Calculated properties

At the PBEsol ΔSCF on r2SCAN+rVV10 geometries level, a surface Ti atom (bonded to 5 O, and to Cl of the adsorbate; 0.8 Å below the adsorbate-free surface's top heavy atom) beside intact adsorbed Si2Cl6 on bare anatase TiO2(101) (coverage 0.86 per nm²) (remark: its lab check passed, but had no case like this; its calibration, in a metal, may not carry over; at best metastable, as a reacted form is lower; less sure for a transition metal in a compound) shows a Ti 2p3/2 binding energy (referenced to the vacuum level of the adsorbate-free surface, calibrated to one measured line) of 462.84 eV.